With AK13, we obtain for a substitutional Si impurity at the Zn site (6-fold site) in Zn₂TiO₄ [No. 95] (1-in-8 replacement) a total spin moment per cell of 2 μ_B and a largest on-site spin moment of 0.904 μ_B.
Calculations on the (10-10) surface of Mg2RhSi [P63/mmc] (7.2 Å film) with r2SCAN yield a DOS near EF (about ±0.2 eV) of 0.479 states/eV per atom.
Calculations on ZrVS₂Se₂ [No. 10] with LDA yield a calculated electronic band gap of 0.00 eV.
With HSE06, we obtain for LiAg4Zn4 [I4/mmm] an enthalpy of formation of -0.10 eV per atom.
With PBEsol, we obtain for a substitutional Co impurity at the Si site in stannite Cu₂ZnSiTe₄ [No. 121] (1-in-4 replacement) (remark: doubtful: the moment doesn't fit the electron count, so bands are partly filled on this k-mesh) a calculated energy gap between occupied and unoccupied states of 0.000 eV.
With PBEsol, we obtain for a (100)-oriented surface of BaCuSi [No. 129] (thickness t = 6.2 Å) an electron work function of 2.14 eV.
With r2SCAN+SOC, we obtain for La2Zn2Al3 [Cmcm] a DOS near EF (about ±0.4 eV) of 0.518 states/eV per atom.
With PBEsol, we obtain for a substitutional Sn impurity at the Pd site (site 2 of 2) in TiAl3-type TaPd₃ (1-in-27 replacement) an energy of substitution of 1.12 eV.